DFT results

Crystal & Space group & System & Functional & Remark & Initial-state C 1s binding-energy shift from the perfect crystal (one atom 0.8 Å from the defect's centre) [eV] & Initial-state C 1s binding-energy shift from the perfect crystal (one atom 1.2 Å from the defect's centre) [eV] & Initial-state C 1s binding-energy shift from the perfect crystal (one atom 2.0 Å from the defect's centre) [eV] & Initial-state C 1s binding-energy shift from the perfect crystal (one atom 2.3 Å from the defect's centre) [eV] & Initial-state C 1s binding-energy shift from the perfect crystal (one atom 2.6 Å from the defect's centre) [eV] & Initial-state C 1s binding-energy shift from the perfect crystal (one atom 2.8 Å from the defect's centre) [eV] \\
\hline
4H-SiC & P63mc & C on Si's site next to interstitial O, 4H polytype, charge 0, on the Si site with 4 C at 1.88 to 1.89 Å and the C site with 4 Si at 1.88 to 1.90 Å & r2SCAN & such values missed their lab check & 1.62 & 3.19 & 0.88 & 0.82 & 0.66 & -0.14 \\